When GaB2N2As in Cm (+1.2% biaxial strain in the (001) plane) is calculated with DFT (LDA), the calculated band gap is 0.44 eV.

We ran PET-OMAD-S (machine-learned potential) on gray antimony (Sb) (-1% uniaxial deformation along [11-20]) and found that its energy relative to the unstrained cell is 0.553 meV/atom and its uniaxial stress, positive in tension is -0.588 GPa.

We ran PET-OMat-S+D3(BJ) (machine-learned potential) on ordered InSe0.5S0.5 in R3m and found that its lowest optical phonon at the zone centre (negative if imaginary) is 42.29 cm⁻¹.

When BaCaMg4As4 in P2/m (-1.6% biaxial strain in the (001) plane) is calculated with HSE06@PBE, the calculated band gap is 1.63 eV.